Computed values

1. ordered Hf0.75Zr0.25O2 [#2]: WC (remark: doubtful: it includes the strain energy of another functional's geometry) energy relative to the I-42m order -0.129 meV/atom
2. Zn4Se2TeS [Amm2]: DFT (LDA) (remark: doubtful: it includes the strain energy of another functional's geometry) energy relative to the I-42m order 23.60 meV/atom
3. ordered AlP0.25As0.75 [#25]: SCAN (remark: doubtful: it includes the strain energy of another functional's geometry) energy relative to the I-42m order 0.612 meV/atom
4. LaBiAl2O6 [#125]: LAK (remark: doubtful: it includes the strain energy of another functional's geometry) energy relative to the I-42m order 3.762 meV/atom
5. SrPbTi2O6 [#123], P4/mmm configuration, 33% heteroatomic pairs: DFT-PBEsol (remark: doubtful: the cell's symmetry or starting geometry may have kept it from a lower structure) energy relative to the I-42m order 1.853 meV/atom
6. Cu2HgSiTe4 [#5]: DFT-PBEsol energy relative to the I-42m order 17.60 meV/atom
7. Li3SbTe4 [Pmm2]: PET-OMat-S (machine-learned potential) energy relative to the I-42m order 90.76 meV/atom
8. CdIn2Se4 [C2]: PBE+D3(BJ) (remark: doubtful: it includes the strain energy of another functional's geometry) energy relative to the I-42m order 0.245 meV/atom
9. Li2PbGeS4 [#113]: r2SCAN+rVV10 (remark: doubtful: it includes the strain energy of another functional's geometry) energy relative to the I-42m order 302.3 meV/atom
10. NaAg2PS4 [#82]: DFT-PBE (remark: doubtful: it includes the strain energy of another functional's geometry) energy relative to the I-42m order 41.36 meV/atom
11. Na2SrSiS4 [#112]: WC (remark: doubtful: it includes the strain energy of another functional's geometry) energy relative to the I-42m order 99.97 meV/atom
12. ordered InAs0.75Sb0.25 [#7]: r2SCANh (remark: doubtful: it includes the strain energy of another functional's geometry) energy relative to the I-42m order 1.475 meV/atom